Calculated properties

m-HfO2 (001) slab in vacuum (P21/c, 6 cation layers), 2×1 cell, bare, doped with 1 Si for Hf per 53 Å² cell, dopants in the middle layers by one-shot HSE06 on r2SCAN+rVV10 orbitals and geometries (remark: not checked against measurements) => solution energy (taking up α-cristobalite and giving off monoclinic HfO2) 1.839 eV per Si
clean Cu(111) surface, reaction [C8H17S]* + Ru(EtCp)2 → EtCp* + [C8H17S]Ru(EtCp) (Ru(EtCp)2 = bis(ethylcyclopentadienyl)ruthenium) at a full inhibitor layer of 1-octanethiol (bound by OctSH → C8H17S* + ½ H2; 6.1 per nm²), 1.48 nm² slab cell, gas phase at 10 Pa by transition-state theory on r2SCAN+rVV10 (remark: not checked against measurements; an inhibitor lifts off the surface, over an unknown barrier; from a constrained structure, not a true saddle; the final products' energy is unknown; with estimated vibrations) => log10 of the net rate per site in s⁻¹, ignoring competing reactions (150 °C) -98.5, log10 of the net rate per site in s⁻¹, ignoring competing reactions (250 °C) -79.8, log10 of the net rate per site in s⁻¹, ignoring competing reactions (350 °C) -67.1
otherwise bare GaAs(110), reaction AsH3(g) + CH3* → AsH2* + CH4(g) (exchange with a surface group; the molecule's H atom bonds to the surface group's C atom, and the rest of the molecule stays on the surface) at a surface Ga atom, neighbouring As site occupied by H, cell area 1.35 nm² by rev-vdW-DF2//r2SCAN+rVV10 (remark: not checked against measurements) => adsorption energy before reaction (negative if bound) -0.56 eV, reaction energy (from the separated reactants to the separated products) -0.61 eV, reaction energy (from the separated reactants to the adsorbed products, before desorption) -0.76 eV, desorption energy of the gaseous product 0.15 eV
NbF3 on the Si-terminated (10-12) surface of NbSi2 by r2SCAN+rVV10//rev-vdW-DF2 (remark: the same calculation in rev-vdW-DF2 missed its lab check on binding energies; the surface itself rearranges; some starts fell apart, so it may be short-lived) => harmonic free energy of adsorption at 10 Pa (200 °C) -2.18 eV, harmonic free energy of adsorption at 10 Pa (300 °C) -1.88 eV, harmonic free energy of adsorption at 10 Pa (400 °C) -1.58 eV
BN [F-43m], missing B atom (VB), lowest formation energy configuration for each q by DD-r2SCAN (remark: not checked against measurements) => lowest principal value of the elastic dipole (positive if it expands the crystal) (charge -2, Fermi level at the valence band top) 0.5 eV, middle principal value of the elastic dipole (positive if it expands the crystal) (charge -2, Fermi level at the valence band top) 9.8 eV, highest principal value of the elastic dipole (positive if it expands the crystal) (charge -2, Fermi level at the valence band top) 9.8 eV
process GaF(g) + e⁻ → Ga⁺(g) + F(g) + 2e⁻ by r2SCAN-D4//ωB97X-D3(BJ) (remark: not checked against measurements) => thermochemical threshold energy at 0 K 12.15 eV
α-quartz SiO2, P-O pair (P_Si–O_i), in the q = -1 charge state by DFT (r2SCAN) => Bader charge of O (one atom 3.6 Å from the defect's centre) -1.61 e, Bader charge of O (one atom 3.7 Å from the defect's centre) -1.60 e, Bader charge of Si (one atom 4.6 Å from the defect's centre) 3.22 e
the gas-phase silylation TaCl5 + SiHCl3 → Ta(SiCl3)Cl4 + HCl by ωB97X-D3(BJ) => Ta-Si distance (new bond in the first product) 2.56 Å, Ta-Si Mayer bond order (new bond in the first product) 0.85, Hirshfeld charge on the Ta in the first product 0.47 e, H-Cl distance (new bond in the second product) 1.28 Å, H-Cl Mayer bond order (new bond in the second product) 0.99